Calculated properties

Task: estimate the DFT-r2SCAN result for an indium-on-titanium substitution in delta′-dititanium nitride (site fraction 1/20).
Answer: DOS near EF (about ±0.4 eV) 0.508 states/eV per atom

Q: What does DFT (LDA) give for SrAu2ZnSn [I-4m2]?
A: The DOS near EF (about ±0.4 eV) is 0.443 states/eV per atom.

Q: What does DFT-PBEsol give for the (100) face of Ru3Al2B2 [Cmmm, no. 65] (6.0 Å thick layer)?
A: The workfunction is 4.20 eV.

Task: estimate the DFT-r2SCAN result for a neutral In interstitial in Ca2AgIn5 [I4/mmm] (32-atom cell).
Answer: greatest distance moved by any host atom 1.927 angstrom

Task: estimate the DFT-HSE06 result for a neutral Zr vacancy (13-fold site) in Zr4RuPd [P4/mmm] (24-atom cell, from the pure elements) (remark: doubtful: it includes the strain energy of another functional's geometry).
Answer: energy of formation 4.31 eV

Q: What does r2SCAN+D3(BJ) give for a neutral F vacancy in RbBiF6 [R-3] (24-atom cell, from the pure elements)?
A: The energy of formation is 2.67 eV.

Task: estimate the DFT-HSE06 result for Pd5AuAl6 [P2/m, no. 10].
Answer: DOS near EF (about ±0.4 eV) 0.220 states/eV per atom

Q: What does DFT-PBEsol give for the (100) surface of matlockite-type BaFI [P4/nmm] (9.2 Å film)?
A: The IP is 5.22 eV.